regular Si-N bond adjacent to the Si3N4/Si(001) interface, 1.8 Å into the amorphous Si3N4 from interface 1, total charge 0, reaction: among the atoms of Si-N + H2O, a step that breaks Si-N and O-H and forms Si-O and N-H | HISS (remark: one path at one site in one model; not checked against measurements) | energy of the initial state relative to the neutral site alone and H2O in the gas 0.40 eV | energy of the final state relative to the neutral site alone and H2O in the gas 0.08 eV
O vacancy near the SiO2/Si0.75Ge0.25(110) interface, Si0.75Ge0.25 coherently strained to Si, 0.1 Å into the Si0.75Ge0.25 from interface 1, total charge 0, reaction: Si-Si + H2O → Si-OH + H-Si | r2SCAN+rVV10 (remark: one path at one site in one model; an end point may not be fully relaxed; not checked against measurements) | energy of the initial state relative to the neutral site alone and H2O in the gas -0.33 eV | energy of the transition state relative to the neutral site alone and H2O in the gas 1.21 eV | energy of the final state relative to the neutral site alone and H2O in the gas -0.81 eV
non-defective Al-O bond near the Al2O3-on-Si(001) interface, 1.8 Å into the amorphous Al2O3 from interface 1, the upper (001) face of Si against Al2O3, total charge 0, reaction: Al-O + H2O → Al-OH + H-O | RPBE (remark: one path at one site in one model; an end point may not be fully relaxed; the path dips below its start; not checked against measurements) | energy of the initial state relative to the neutral site alone and H2O in the gas 0.77 eV